H_i in a-In-W-Zn-O (In:W:Zn = 3:1:2) (n = 18 electron-trap sites, E_F = E_CBM) was studied in DD-PBE0 (remark: a learned potential made the glass; not checked against measurements; single trapped electrons weren't searched, and may be lower in hybrids), where its fraction of sites with stable charge state -1 equals 89 % and its fraction of sites with stable charge state +1 equals 11 %.